Computed values

r2SCAN meta-GGA gives N3 W1 Y1 in C2/c an energy cost of the most favourable interchange of two atoms of different species of 3.76 eV.